Crystal, Space group, System, Method, Remark, Result
bare β-Si₃N₄ (101̄0) surface, -, "surface N atom (bonded to 3 Si; 2.0 Å below the adsorbate-free surface's top heavy atom) beside reacted GaMe3 (split into CH3Ga (on N) and 2 × CH3 (on Si)), surface concentration Γ = 0.76 nm⁻²", HSE06 ΔSCF on r²SCAN+rVV10 geometries, "its lab check passed, but had no case like this; other products may be lower", "N 1s binding energy (referenced to the vacuum level of the adsorbate-free surface, calibrated to one measured line) 403.46 eV; N 1s binding energy shift relative to the substrate peak -0.13 eV"
3-atom Au cluster on TiN(111) terminated by a complete F layer at the positions of the next N layer, -, unreacted on the surface, RPBE, the same calculation in r2SCAN+rVV10 missed its lab check; rests on an intact structure that is metastable against reacting with the surface; an idealized termination, energy difference between heaped or upright and flat-lying structures (former minus latter) 0.28 eV
"Hf(NMe2)4 adsorbed on fluorinated anatase TiO2(001), with 4.7 terminal F per nm²", -, "coverage 0.78 per nm², reacted: split into HfC6H18N3 (on F, O and Ti) and C2H6N (on Ti), 1 Hf-N bond opened", ωB97M-V//r²SCAN+rVV10, not checked against measurements; the real surface's reconstruction is left out; other products may be lower, "reactive chemisorption energy, gas-phase reference (negative = exothermic) -3.72 eV"
"Si-C bond rupture in the SiF₃-C₆H₅ model cluster by F⁻(aq), representing a pristine or plasma-processed low-k film", -, "with 3 extra explicit water molecules and 1 M etchant, via an associative route other than the lowest route identified", LC-ωPBE-D3(BJ)/SMD//B3LYP-D4, "this method missed its lab check; rough, as a constrained structure stands in for a saddle", ΔG‡ at 25 °C (maximum rise in G from the reactants or any prior minimum) 123.1 kJ/mol
gaseous Ge(dmae)2, -, name: bis(2-dimethylaminoethoxo)germanium, binary-encounter-Bethe (BEB) theory on Hartree-Fock orbitals with an ωB97M-V threshold, not checked against measurements, electron-impact total ionization cross section (TICS) at 50 eV 29.2 Å²; electron-impact total ionization cross section (TICS) at 70 eV 31.4 Å²; electron-impact total ionization cross section (TICS) at 100 eV 30.9 Å²; electron-impact total ionization cross section (TICS) at 200 eV 24.9 Å²; electron-impact total ionization cross section (TICS) at 500 eV 14.7 Å²; electron-impact total ionization cross section (TICS) at 1000 eV 8.96 Å²
"GaAs (111)B (clean, 2x2 reconstruction)", -, "reaction PH2C(CH3)3(g) → PHC(CH3)3* + H* (dissociative adsorption) at two atoms of one trimer (bare As and bare As), A = 1.66 nm² per surface cell", HSE06-D3(BJ)//r²SCAN+rVV10, r2SCAN+rVV10 missed its lab check on barriers, activation energy from the adsorbed state 2.43 eV; E_TS relative to separated reactants 1.80 eV; reverse barrier 2.05 eV; energetic span of the reaction path (largest rise from any state to a later one) 2.43 eV
"amorphous Si₂N₂O surface bearing 1.7 NH₂ groups, 3.4 OH groups and 3.4 NH groups per square nanometer", -, "etch step (*NH)2(*O)Si(OH) + HF(g) + H2O(g) → (*NH)(*O)SiF(OH) + *NH2 + H2O(g) (HF breaking the Si-N back bond, with H2O as the proton's relay), Si site with initial bond lengths Si-O 1.62, 1.66 Å and Si-N 1.70, 1.73 Å, breaking the 1.73 Å bond, 1.18 nm² cell", RPBE//r²SCAN+rVV10, "r2SCAN+rVV10 missed its lab check on barriers; a higher saddle may lie on the way; its edge-sharing tetrahedra may be unusually reactive; one patch of a glass that a learned potential made; one site of one small amorphous model; the surface is metastable, as it has a lower form", activation energy from the adsorbed state 1.62 eV
a-InZnO (In:Zn = 1:2), -, "O atom (bonded to 2 In and 2 Zn; 3.47 Å from the defect) at an O vacancy (charge 0; the missing O was bonded to 5 Zn; nearest metals Zn at 1.7 Å, Zn at 1.8 Å, Zn at 2.0 Å, Zn at 2.1 Å and Zn at 2.5 Å)", HSE06 on r²SCAN geometries, such values missed their lab check; a learned potential made the glass; it may ionize in a larger cell, ¹⁷O C_Q -3.83 MHz
amorphous In-Ga-Zn-O (In:Ga:Zn = 1:4:1), -, "O atom (bonded to 1 In and 3 Ga; 3.35 Å from the defect) at an O vacancy (charge 0; the missing O was bonded to 1 In and 2 Ga; nearest metals Ga at 1.8 Å, In at 1.8 Å, Ga at 2.6 Å, Ga at 3.3 Å and Ga at 3.3 Å)", LAK on r²SCAN geometries, such values missed their lab check; a learned potential made the glass, ¹⁷O C_Q 2.45 MHz
amorphous In-Ga-Zn-O (In:Ga:Zn = 3:1:1), -, "H atom (neighbours Zn at 1.70 Å (which has 4 O), In at 1.85 Å (5 O); nearest O at 2.36 and 2.43 Å) at an O vacancy with one H 2.9 Å away (charge -1; as H on metal; the missing O was bonded to 2 In, 1 Ga and 1 Zn; the metals nearest to the vacant site are In at 1.4 Å, Ga at 1.7 Å, In at 2.5 Å, Zn at 2.5 Å and In at 3.6 Å)", r2SCAN, "such values missed their lab check, which had only other elements; a learned potential made the glass; metals trap two of the electrons, and in HSE06 such forms are almost never as stable as charge +1", ²H quadrupole coupling constant C_Q 0.080 MHz; asymmetry parameter of the nuclear quadrupole interaction 0.01
N(CH₃)₄⁺-assisted Si–N cleavage by aqueous OH⁻ in the Si(CH₂SiH₃)(OH)₂-NHSiH₃ model of SiCN, -, associative route in 1 M pre-associated etchant with 3 extra explicit solvent waters, ωB97M-V/SMD//B3LYP-D4, this method missed its lab check; ωB97M-V's Si-N barriers are far below those from measured etch rates, gas-phase electronic energy component of the Gibbs free energy of activation at 25 °C 149.6 kJ/mol; continuum solvation component of the Gibbs free energy barrier at 25 °C -89.9 kJ/mol; ΔZPE‡ at 25 °C -1.2 kJ/mol; thermal enthalpy term ΔH‡_therm of the Gibbs energy of activation at 25 °C -7.0 kJ/mol; entropic contribution (−TΔS‡) to the Gibbs free energy of activation at 25 °C 15.8 kJ/mol
amorphous InGaZnO4 (cooled at 3 K/ps), -, "O atom (bonded to 2 In, 1 Ga and 1 Zn at 1.83 to 2.33 Å), defect-free, quenched sample 6", r²SCAN with semicore states, such values missed their lab check; a learned potential made the glass, ¹⁷O C_Q -2.67 MHz
amorphous Al₃O₃N with one added Ga atom, -, "charge state 0, averaged over the lowest-energy site in each cell", r²SCAN+rVV10 on r²SCAN geometries, not checked against measurements; a learned potential made the glass; charge or spin leaves the guest in some cells, heat of solution relative to bulk Ga 2.71 eV; incorporation energy relative to an isolated Ga atom -0.32 eV
a-GaZnO (Ga:Zn = 1:2), -, "Ga atom (neighbours O at 1.83, 1.83, 1.87 and 1.89 Å; nearest metal Ga at 2.93 Å; 4.3 Å from the defect) at an O vacancy with one H 2.9 Å away (charge 0; as H on metal; the missing O was bonded to 1 Ga and 3 Zn; the metals nearest to the vacant site are Zn at 1.7 Å, Zn at 1.9 Å, Ga at 3.4 Å, Zn at 3.4 Å and Ga at 3.6 Å)", HSE06 on r²SCAN geometries, a learned potential made the glass; this form is never the stable one in HSE06, s contribution to the local spin moment in the PAW sphere 0.001 electrons; on-site p spin magnetisation within the PAW radius 0.000 electrons; l = 2 spin population in the atom's PAW augmentation sphere 0.000 electrons
an O vacancy in amorphous In-Ga oxide (In:Ga = 3:1), -, 180-atom sample no. 5, HISS, a learned potential made the glass; not checked against measurements; corrected for the glass's own relaxation, "percolation barrier for migration, referenced to the deepest site, charge +2 1.66 eV"
reaction ZrCpCl* → ZrCl* + (Cp)* on Al-terminated D023-ZrAl3(110), -, -, harmonic transition-state theory on rev-vdW-DF2, this method missed its lab check on barriers; a much lower path may exist; DFT didn't follow the whole path, "log10 of the rate constant of the forward reaction in s⁻¹ at 200 °C -4.5; log10 of the rate constant of the forward reaction in s⁻¹ at 300 °C -1.3; log10 of the rate constant of the forward reaction in s⁻¹ at 400 °C 0.9; log10 k_b (s⁻¹ per site, unit coverages) at 300 °C 7.4"
an O vacancy near the interface of SiO2 on the polar faces of 4H-SiC (model 3), -, "5.6 Å into the amorphous SiO2 from interface 1, the Si face, (0001), of 4H-SiC against SiO2, total charge 0, reaction: Si-Si + H2 → Si-H + H-Si", HSE06, one path at one site in one model; may include a change elsewhere in the stack; not checked against measurements, ΔE_IS vs. neutral site + H₂(g) 0.03 eV; energy of the transition state with respect to the neutral site plus free H₂ 1.94 eV; ΔE_FS vs. neutral site + H₂(g) -1.46 eV
subsurface interstitial B beneath the ferromagnetic Ni(111) surface, -, "B areal density 2.1 nm⁻², energetically preferred site between 2.15 and 4.3 Å deep", RPBE on rescaled rev-vdW-DF2 geometries, the same calculation in rev-vdW-DF2 missed its lab check on pure metals, absorption energy of B relative to BH₃(g) − 3/2 H₂(g) (negative = exothermic) -0.61 eV; energy relative to the B adatom -0.36 eV
amorphous Ga-Zn oxide (Ga:Zn = 1:1), -, "O atom (bonded to 1 Ga and 2 Zn; 3.74 Å from the defect) at interstitial H (charge -1; as H on metal; nearest metals Ga at 1.5 Å, Zn at 2.1 Å, Ga at 2.7 Å, Zn at 2.9 Å and Ga at 3.1 Å)", LAK on r²SCAN geometries, such values missed their lab check; a learned potential made the glass; usually not the lowest form at this charge; includes a lasting rearrangement of the glass, ¹⁷O C_Q 4.58 MHz
Ta2Si, I4/mcm, "free-standing 0.83 nm diameter [100] nanowire, 21 atoms per repeat, as Ta14Si7", r2SCAN, "magnetic here, unlike the bulk, perhaps spuriously; functionals differ widely on its moments; another spin state competes; another spin state is nearly tied, and may conduct very differently", DOS at E_F 0.368 states/(eV atom)
HfN, Fm-3m, "free-standing 0.43 nm diameter [111] nanowire, 10 atoms per repeat, as Hf5N5, 300 K, current along the wire", r2SCAN, "not checked against measurements; magnetic here, unlike the bulk, perhaps spuriously; not relaxed again in its lowest spin state; gapped, so only thermal carriers conduct and the value is very unsure; another spin state competes; a lower magnetic state may have been missed", conductance in the ballistic limit 0.000 G₀; ballistic electrical conductance divided by cross-section area 0.000 ×10¹⁵ S/m²; ballistic conductance per area normalized to the bulk value 0.000; conductivity relative to bulk at the same constant relaxation time 0.000
the reaction SiH2I2* → SiHI2* + H* on Co/Si-terminated CoSi(100) precovered with 4.3 PF3 per nm², -, 1.17 nm² cell, harmonic transition-state theory on RPBE//rev-vdW-DF2, -, "log10 k_b (s⁻¹ per site, unit coverages) at 300 °C 10.1; log10 of the reactive sticking coefficient at 300 °C, neglecting site blocking by the layer -17.0"
cubic scandium oxide, -, "Ga_Sc-V_Sc pair, at the energy minimum of the migration path", PBEsol, a rival form or path lies close; not checked against measurements, "relaxation volume (charge state -3, electron reservoir at the VBM) 5.8 Å^3; relaxation volume in charge state -3 with the Fermi level at the conduction band minimum 2.8 Å^3"
clean Y₂O₃(111) surface of the bixbyite phase, -, "reaction Y(dmae)* + Hdmae(g) → Y(dmae)2* + H* (on O) (dmae = 2-dimethylaminoethoxide) at a top Y atom (originally bonded to 5 O), surface area of 1.94 nm² per cell", r²SCAN+rVV10, not checked against measurements; a state may be metastable, reaction energy of the ligand's uptake -2.14 eV
CCO(ads) on RuAl(110) with Al/Ru termination, -, -, rev-vdW-DF2, this method missed its lab check, "formation energy relative to CH₄(g), H₂O(g) and H₂(g) 2.87 eV"
amorphous In-Ga-Zn-O (In:Ga:Zn = 2:3:1), -, "O atom (bonded to 1 In, 1 Ga and 2 Zn; 3.31 Å from the defect) at interstitial H (charge +1; as a hydroxyl; nearest metals Ga at 2.6 Å, Zn at 2.6 Å, In at 2.7 Å, In at 2.7 Å and In at 2.7 Å)", LAK on r²SCAN geometries, such values missed their lab check; a learned potential made the glass; the structure isn't a minimum in HSE06; includes a lasting rearrangement of the glass, ¹⁷O C_Q -4.23 MHz
theta-alumina, C2/m, "N_O-N_O pair, charge -1, spin 1/2, on the O site with 3 Al at a mean 1.79 Å and the O site with 3 Al at a mean 1.79 Å, about C2h symmetry, nucleus: Al with 1 N at 1.85 Å and 5 O at 1.90 to 2.05 Å, 1.85 Å from the atom with the most spin, mean of 2 alike", DD-PBE0 on HSE06 geometries, this charge is never the stable one, ²⁷Al quadrupolar coupling constant -11.5 MHz; N↑ − N↓ in the atom's Voronoi cell 0.001 electrons
pseudomorphic Al0.25Ga0.75N on GaN(0001), -, Ga atom (bonded to 1 H at 1.82 Å and 4 N at 1.97 to 2.03 Å; bonded to the added H; 1.6 Å into the GaN from the interface at the N face (000-1) of GaN) at interstitial H (charge -1; 2.3 Å into the GaN from the interface at the N face (000-1) of GaN) in a stack, PBEsol ΔSCF on HSE06 geometries, atoms' shifts narrowly missed their lab check; one small model of the interface; the alloy is an ordered stand-in, "ΔBE (Ga 2p, same atom, with defect minus without) -0.68 eV; ΔE_B^initial(Ga 2p) vs. the same atom without the defect -0.66 eV; final-state relaxation contribution to the Ga 2p BE shift vs. the same atom with no defect -0.02 eV"
aqueous [Ge(C₇H₄O₃)(OH)₃]⁻ ion, -, "trigonal bipyramidal, singlet, ligand bound by 1 carboxyl O and 1 phenolic O; ligand, in any protonation state: salicylate", B3LYP-D4/C-PCM with no outer waters, -, Ge–phenolic O bond length 1.838 Å; Ge–O_carboxyl bond distance 1.947 Å; shortest Ge–OH bond length 1.803 Å; longest Ge–O(hydroxo) distance 1.854 Å
"CH₃CHCH₂* ⟶ CH₂CHCH₂* + H* on a 5.1 nm⁻² Cl-precovered, Si-terminated IrSi(011) surface (b < a < c)", -, in-plane cell area 1.57 nm², RPBE//rev-vdW-DF2, "the layer rearranges into a higher form than its reference, and a lower one may exist; the reactant is unbound in this method, so this means little", activation barrier relative to the adsorbed reactant 0.55 eV
the aqueous equilibrium [Pt(SO4)(H2O)3] ⇌ [Pt(SO4)(OH)(H2O)2]⁻ + H⁺, -, "ligand, in any protonation state: sulfate", r²SCAN-D4/SMD//B3LYP-D4 with 12 explicit outer waters, the same calculation in ωB97M-V/SMD missed its lab check; the method's mean absolute error on like measurements is 2.6 log units, pKa value at 25 °C 3.2
monolayer GaSe on a polar monolayer of CuBiP2Se6, -, "√3×√3 on 1×1 cells, rotated by 30°, the polar layer strained to fit, as the polar layer's dipole switches from away from GaSe to toward it", optB86b-vdW, not checked against measurements, change in the electrostatic potential step ΔV (vacuum above minus vacuum below) 0.584 V; Δ[⟨φ⟩(GaSe atoms) − ⟨φ⟩(polar-layer atoms)] 0.277 V